Computed values

When a 6-layer stack of WSe₂ in AbA BcB CaC AbA BcB AbA stacking (site letters run upward through the stack, cations lowercase and anions uppercase) is calculated with r2SCAN+rVV10 (remark: not checked against measurements), the share of the valence band maximum on layer 6 from the bottom is 10 %, the conduction band minimum relative to the vacuum above (at 0.56 of the way from Γ to K) is -3.879 eV, the share of the conduction band minimum on layer 1 from the bottom is 23 %, the share of the conduction band minimum on layer 2 from the bottom is 38 %, the share of the conduction band minimum on layer 3 from the bottom is 26 % and the share of the conduction band minimum on layer 4 from the bottom is 10 %.